Within GGA-PBEsol, Ga2AlAsP4 [Amm2] is found to have a Debye temperature ΘD from the average sound velocity of 246.8 K.

Sr2Rh3Zn [R-3m] was studied in LDA, where its volume per atom equals 18.0 Å³ per atom.

HgZn3SeTeS2 [Pmm2] was studied in Stillinger-Weber (force field), where its isotropic shear modulus μ (Hill approximation) equals 29.40 GPa, its Young's modulus E in the Hill approximation equals 78.56 GPa, its maximum zone-centre vibrational frequency of the computational cell equals 429.5 cm^-1, its formation energy referenced to the Pmm2 phases of HgZn3SeTe3 and HgZn3SeS3 equals 9.613 meV per atom, its isotropic Poisson ratio (VRH) equals 0.336 and its polycrystalline longitudinal sound velocity equals 4.527 km/s.

Within r²SCAN, ordered Mg0.25Hg0.75O [I4/mmm] is found to have a mass per unit volume of 10.54 g/cc, an average distance from each atom to its closest neighbor of 2.213 Å, a unit-cell parameter a of 4.561 Å and a mean distance between the mercury site and the 6 closest atoms of 2.483 Å.

CuNi3Al4 [Cmmm] was studied in r²SCAN, where its electron-phonon interaction constant lambda equals 0.259 and its electron mean free path (EMFP) at 300 K equals 18.70 nm.

Na2GeTeO6 [R-3] was studied in GGA-PBEsol, where its enthalpy of formation equals -1.47 eV per atom.

Ac4N2Te3 [C2/m] was studied in TASK, where its hole eff. mass (directional harmonic avg.) equals 1.238 m_e.

Within r²SCAN, Mg4ZnCdO6 [C2/m] is found to have a volume per atom of 10.1 Å³ per atom.